First-principles data

| compound | symmetry | method | effective mass of electrons at an angle of 2° to the crystallographic b axis [m0] | effective electron mass at 24° to the a direction [m0] | effective mass m_n* for electrons 9° away from [101̄] [m0] |
|---|---|---|---|---|---|
| C1 Co1 O5 | P1 | r2SCAN+U+rVV10 | 8.4 | 10 | 19 |